Calculated properties

crystal & symmetry & method & remark & magnetic moment [μ_B/atom] \\
\hline
RbLi2Bi & Fm-3m & DFT (r2SCAN) & - & 0.00 \\
AsCl2F & P21/m & r2SCAN+D4 & - & 0.00 \\
S2Cl4O3 & P-3 & r2SCAN+D4 & - & 0.00 \\
InNaRb2P2 & Ibam & DFT (r2SCAN) & - & 0.00 \\
Lu2Y6Ge3I8 & P2/m & r2SCAN+rVV10 & - & 0.00 \\
Ti3Rh4Sn4 & R-3m & DFT (r2SCAN) & - & 0.00 \\
FeNaF3 & Cmcm & r2SCAN+rVV10 & - & 0.00 \\
CoNiTl2Cl6 & Pmc21 & r2SCAN+U+rVV10 & - & 0.00 \\
Co3Cr5O12 & R3 & DFT (PBE) & - & 0.15 \\
WLaBaCsO6 & F-43m & DFT (r2SCAN) & - & 0.00 \\
InCsBr3 & Fm-3m & DFT (r2SCAN) & - & 0.00 \\
ReTc2O6 & P21 & DFT (r2SCAN) & - & 0.10 \\
RbCeCu2F8 & I422 & r2SCAN+U & the magnetic order is undecided & 0.08 \\
Be2RbPS & P3m1 & DFT (r2SCAN) & - & 0.00 \\
anti-Ruddlesden-Popper Ba4Sb2O & - & DFT (PBE) & - & 0.00 \\
ordered Na0.5Li0.5BeN & Aea2 & DFT (r2SCAN) & - & 0.00 \\